Calculated properties

Q: What does r2SCAN+U give for K5Co2O6 in C2/c, monoclinic?
A: The calculated electronic band gap is 1.54 eV.